Crystal & Space group & Case & experiment & Functional & Remark & Electron work function [eV] \\
\hline
ZnIr$_{2}$Zr(110) surface & Fm$\bar{3}$m & 4.4 Å thick layer & - & HSE12+SOC & - & 4.25 \\
Mo$_{4}$VGeSi$_{2}$(101) surface & I4/mcm & 4.3 Å thick layer & - & BLYP & - & 3.85 \\
Al$_{4}$Cu$_{2}$Co(010) surface & Cm & 4.1 Å thick layer & - & PBEsol+SOC & - & 4.35 \\
Mo$_{2}$TaSi$_{6}$(100) surface & C2/m & 11.8 Å thick layer & - & BEEF-vdW & - & 5.05 \\
Nb (niobium) & Fd$\bar{3}$m & (111) surface, 6.6 Å thick layer & Nb (bcc, Im-3m): work function = 4.36 eV (single crystal, (111) face) & vdW-DF2 & - & 4.70 \\
Sn$_{6}$Mg$_{5}$Ca(010) surface & C2/m & 14.3 Å thick layer & - & DFT-PBEsol & - & 3.81 \\
AlZnNi$_{4}$Hf$_{2}$(11$\bar{2}$0) surface & P$\bar{3}$m1 & 10.1 Å thick layer & - & HSE03 & - & 4.33 \\
Al$_{2}$NiIr$_{2}$Ru$_{3}$(110) surface & P4/mmm & 5.8 Å thick layer & - & DFT-HSE06 & - & 5.01 \\
Nb5Al3 & - & (101) film, about 11 Å thick & - & DFT (LDA) & - & 4.19 \\
AlCu$_{2}$Ca & - & thin (11$\bar{2}$0)-oriented layer, roughly 10 Å in thickness, outermost Al sites occupied by Si & - & SCAN+rVV10 & - & 3.71 \\
InAu$_{2}$Y(11$\bar{2}$0) surface & P6$_{3}$/mmc & 9.4 Å thick layer & - & r2SCAN+SOC & - & 4.14 \\
TiMoTaC3 & C2/m & (010) surface, 13.9 Å film & - & DFT-PBEsol & - & 4.24 \\
Al$_{3}$Ni$_{7}$(010) surface & C2/m & 7.3 Å thick layer & - & DFT-PBEsol & - & 4.75 \\
AgZr$_{2}$Sc$_{6}$(10$\bar{1}$0) surface & P$\bar{6}$2m & 7.3 Å thick layer & - & WC & - & 2.86 \\
Al$_{3}$FeLa$_{3}$Si$_{2}$(10$\bar{1}$0) surface & P$\bar{6}$2m & 18.3 Å thick layer & - & HISS & - & 2.97 \\
FeCrNbTa(110) surface & P4mm & 6.5 Å thick layer & - & DFT-HSE06 & - & 4.65 \\
Cs2OsCl5Br & I4mm & (100) surface, 10.9 Å film & - & DFT-PBEsol & - & 5.19 \\
Mo$_{6}$Ti(100) surface & Fmmm & 7.8 Å thick layer & - & N12 & - & 3.57 \\
Al$_{2}$InC(10$\bar{1}$0) surface & P6$_{3}$/mmc & 8.1 Å thick layer & - & DFT-r2SCAN & doubtful: the k-mesh, or the interpolation on it, may be too coarse & 3.69 \\
GaCoRuGe(110) surface & F$\bar{4}$3m & 6.2 Å thick layer & - & r2SCAN+rVV10 & - & 4.90 \\
Ag$_{3}$AuPt$_{2}$(0001) surface & P$\bar{3}$m1 & 7.1 Å thick layer & - & r2SCAN+D3(BJ) & doubtful & 4.86 \\
Ga$_{3}$Ni$_{2}$Ca$_{2}$(100) surface & C2/m & 8.9 Å thick layer & - & DFT-PBEsol & - & 3.16 \\
Hf6CuZn5 & Immm & (001) surface, 20.7 Å film & - & r2SCAN+SOC & - & 4.38 \\
delta′-Ti2N & I41/amd & (101) surface, 3.7 Å film & - & DFT-r2SCAN & - & 2.88 \\